First-principles data

We ran r²SCAN+U on Ni₂Si(P₂O₇)₂ in C2/c and found that its rigidity modulus is 53.1 GPa, its elastic modulus is 130 GPa, its Poisson ratio (ν) is 0.22, its volumetric mass density is 3.32 g/cm^3, its bulk modulus under hydrostatic loading is 75.9 GPa and its universal anisotropy is 0.31.
When NbNi4Zn5 in P4/mmm is calculated with r2SCAN meta-GGA, the ε″ (interband, 0.5 eV) is 78, the ε″ (interband, 0.75 eV) is 59, the ε″ (interband, 1 eV) is 35, the ε″ (interband, 1.25 eV) is 27, the ε″ (interband, 1.5 eV) is 22 and the ε″ (interband, 2 eV) is 14.
When Sr₃Rh₄Si₄ in Immm is calculated with r2SCAN meta-GGA, the DOS at the Fermi level is 0.33 per eV per atom.
When LaYRh₂Ge₄ in Immm is calculated with r2SCAN meta-GGA, the average imaginary part of the interband relative permittivity (800–2500 nm) is 29.
When CaCu₃Ga₂Ru₂O₁₂ in Pn3̄ is calculated with r2SCAN meta-GGA, the E_hull is 0.0 meV atom⁻¹, the atomisation energy per atom is 4.81 eV/atom and the volumetric mass density is 6.36 g/cm^3.
When EuMn₂O₃ in P3̄m1 is calculated with r²SCAN+U, the 5d-projected local density of states at the Fermi level per eV per europium atom is 0.036, the 4f-projected local density of states at the Fermi level per eV per europium atom is 1.20, the 3d-projected local density of states at the Fermi level per eV per manganese atom is 0.009 and the 2p-projected local density of states at the Fermi level per eV per oxygen atom is 0.014.
We ran r2SCAN meta-GGA on LaPd₆B in R3̄m and found that its calculated band gap is 0.00 eV.
We ran r²SCAN+rVV10 on Rb₃NdBi₂S₆ in C2/m and found that its average Bader volume per Rb atom is 27.6 Å3, its average Bader volume per Nd atom is 19.4 Å3, its average Bader volume per Bi atom is 22.3 Å3 and its average Bader volume per S atom is 32.7 Å3.
We ran r²SCAN+U on MnRhO₄ in P2₁/c and found that its Js is 0.39 T and its spin polarisation at the Fermi level is 99 %.
We ran r2SCAN meta-GGA on Nd₂PdGa₁₂ in P4/nbm and found that its shortest Ga–Ga distance is 2.45 Å, its closest Pd–Ga contact distance is 2.55 Å and its closest Nd–Ga contact distance is 3.18 Å.
When Tl₃V₂Br₉ in P6₃/mmc is calculated with r²SCAN+U+rVV10, the 6s orbital population per Tl atom (occupied states) is 2.0, the occupied Tl 6s band centre relative to the VBM is -3.87 eV, the 6p orbital population per Tl atom (occupied states) is 0.8, the 3d orbital population per V atom (occupied states) is 3.5, the occupied V 3d band centre relative to the VBM is -1.83 eV and the 4p orbital population per Br atom (occupied states) is 5.4.
We ran r²SCAN + SOC on VPt9Zn2 in P4/mmm and found that its magnetic anisotropy energy density is -0.27 MJ/m³ and its magnetocrystalline anisotropy energy is -0.29 meV per magnetic atom.
When UHSeI in R3m is calculated with r²SCAN+rVV10, the hole effective mass in the ab plane is 5.0 m0.
When PuRu₂Si₂ in I4/mmm is calculated with r2SCAN meta-GGA, the ⟨q_Bader⟩(Pu) is 1.51 e, the ⟨q_Bader⟩(Ru) is -1.01 e and the ⟨q_Bader⟩(Si) is 0.26 e.
We ran r2SCAN meta-GGA on Ca2Ni3Si5 in Ibam and found that its ρλ figure of merit along the worst transport axis is 22.0 ×10⁻¹⁶ Ω m².
When Cs2LiLa(BO3)2 in Pbcm is calculated with r2SCAN meta-GGA, the closest B–O contact distance is 1.37 Å, the closest Li–O contact distance is 1.88 Å, the closest La–O contact distance is 2.46 Å and the closest Cs–O contact distance is 2.94 Å.